Simulation summary

h-BN [P63/mmc], vacancy of B, at the measured lattice, charge -2, spin 1/2, about Cs symmetry, nucleus: B with 3 N at 1.44 to 1.46 Å, 3.8 Å from the atom with the most spin, mean of 2 alike / HSE06 hybrid DFT (remark: in a test radical the isotropic part was over 25% off the all-electron value) / ¹¹B Fermi contact term A_iso: 4.75 MHz / axial part b of the boron-11 hyperfine tensor (where A∥ = a + 2b): 0.71 MHz